Calculated properties

oxidative addition Ru(tmm)(CO)$_{2}$(g) + N$_{2}$H$_{4}$(g) → Ru(NH$_{2}$)$_{2}$(tmm)(CO)$_{2}$(g), tmm: trimethylenemethane by transition-state theory with Eckart tunneling on r²SCAN-D4//ωB97X-D3(BJ) (remark: the same calculation in ωB97M-V missed its lab check on rates; spin-contaminated; needs a change of spin, so may be far slower; may be far slower at low pressure; the pair may be trapped as a complex) → log10 of the rate constant in cm³ molecule⁻¹ s⁻¹ (100 °C, singlet path, high-pressure limit) -33.4, log10 of the rate constant in cm³ molecule⁻¹ s⁻¹ (200 °C, singlet path, high-pressure limit) -29.4, log10 of the rate constant in cm³ molecule⁻¹ s⁻¹ (300 °C, singlet path, high-pressure limit) -26.7, log10 of the rate constant in cm³ molecule⁻¹ s⁻¹ (400 °C, singlet path, high-pressure limit) -24.8
gas-phase ligand exchange via proton transfer WF$_{6}$ + HN(CH$_{3}$)$_{2}$ → W(N(CH$_{3}$)$_{2}$)F$_{5}$ + HF by transition-state theory with Eckart tunneling on PBE0-D3(BJ)//ωB97X-D3(BJ) (remark: the same calculation in ωB97M-V missed its lab check on rates) → log10 of the rate constant in cm³ molecule⁻¹ s⁻¹ (100 °C, high-pressure limit) -26.1, log10 of the rate constant in cm³ molecule⁻¹ s⁻¹ (200 °C, high-pressure limit) -23.7, log10 of the rate constant in cm³ molecule⁻¹ s⁻¹ (300 °C, high-pressure limit) -22.0, log10 of the rate constant in cm³ molecule⁻¹ s⁻¹ (400 °C, high-pressure limit) -20.8
gas-phase protolysis MoH2Cp2 + HI → MoHCp2I + H2 by transition-state theory with Eckart tunneling on ωB97M-V//ωB97X-D3(BJ) (remark: this method missed its lab check on rates) → log10 of the rate constant in cm³ molecule⁻¹ s⁻¹ (100 °C, high-pressure limit) -23.5, log10 of the rate constant in cm³ molecule⁻¹ s⁻¹ (200 °C, high-pressure limit) -21.2, log10 of the rate constant in cm³ molecule⁻¹ s⁻¹ (300 °C, high-pressure limit) -19.8, log10 of the rate constant in cm³ molecule⁻¹ s⁻¹ (400 °C, high-pressure limit) -18.7
the gas-phase abstraction SiH(CH3)3 + H → Si(CH3)3 + H2 by transition-state theory with Eckart tunneling on r²SCAN-D4//ωB97X-D3(BJ) (remark: a lower saddle may exist) → log10 of the rate constant in cm³ molecule⁻¹ s⁻¹ (100 °C, high-pressure limit) -8.9, log10 of the rate constant in cm³ molecule⁻¹ s⁻¹ (200 °C, high-pressure limit) -9.1, log10 of the rate constant in cm³ molecule⁻¹ s⁻¹ (300 °C, high-pressure limit) -9.2, log10 of the rate constant in cm³ molecule⁻¹ s⁻¹ (400 °C, high-pressure limit) -9.3
SiF$_{4}$ + HI → SiF$_{3}$I + HF (gas-phase protonolysis) by transition-state theory with Eckart tunneling on CCSD(T)//ωB97X-D3(BJ) (remark: the same calculation in ωB97M-V missed its lab check on rates; its basis overbinds saddles with such heavy atoms, so the barrier is probably too low) → log10 of the rate constant in cm³ molecule⁻¹ s⁻¹ (100 °C, high-pressure limit) -39.6, log10 of the rate constant in cm³ molecule⁻¹ s⁻¹ (200 °C, high-pressure limit) -33.8, log10 of the rate constant in cm³ molecule⁻¹ s⁻¹ (300 °C, high-pressure limit) -30.0, log10 of the rate constant in cm³ molecule⁻¹ s⁻¹ (400 °C, high-pressure limit) -27.3
bimolecular gas-phase addition step HCl + WOF$_{4}$ → W(OH)ClF$_{4}$ by transition-state theory with Eckart tunneling on ωB97M-V//ωB97X-D3(BJ) (remark: not checked against measurements; may be far slower at low pressure) → log10 of the rate constant in cm³ molecule⁻¹ s⁻¹ (100 °C, high-pressure limit) -24.9, log10 of the rate constant in cm³ molecule⁻¹ s⁻¹ (200 °C, high-pressure limit) -22.5, log10 of the rate constant in cm³ molecule⁻¹ s⁻¹ (300 °C, high-pressure limit) -20.8, log10 of the rate constant in cm³ molecule⁻¹ s⁻¹ (400 °C, high-pressure limit) -19.6
ligand redistribution AlH(CH$_{3}$)$_{2}$(g) + SiH$_{2}$Cl$_{2}$(g) → AlH$_{2}$(CH$_{3}$)(g) + SiHCl$_{2}$CH$_{3}$(g) by transition-state theory with Eckart tunneling on CCSD(T)//ωB97X-D3(BJ) (remark: not checked against measurements) → log10 of the rate constant in cm³ molecule⁻¹ s⁻¹ (100 °C, high-pressure limit) -26.1, log10 of the rate constant in cm³ molecule⁻¹ s⁻¹ (200 °C, high-pressure limit) -23.9, log10 of the rate constant in cm³ molecule⁻¹ s⁻¹ (300 °C, high-pressure limit) -22.4, log10 of the rate constant in cm³ molecule⁻¹ s⁻¹ (400 °C, high-pressure limit) -21.3
bimolecular gas-phase addition step BH$_{3}$ + WOF$_{4}$ → WH(BH$_{2}$O)F$_{4}$ by transition-state theory with Eckart tunneling on PBE0-D3(BJ)//ωB97X-D3(BJ) (remark: not checked against measurements; overstated, as the saddle lies below the reactants; may be far slower at low pressure) → log10 of the rate constant in cm³ molecule⁻¹ s⁻¹ (100 °C, high-pressure limit) -12.5, log10 of the rate constant in cm³ molecule⁻¹ s⁻¹ (200 °C, high-pressure limit) -12.6, log10 of the rate constant in cm³ molecule⁻¹ s⁻¹ (300 °C, high-pressure limit) -12.6, log10 of the rate constant in cm³ molecule⁻¹ s⁻¹ (400 °C, high-pressure limit) -12.6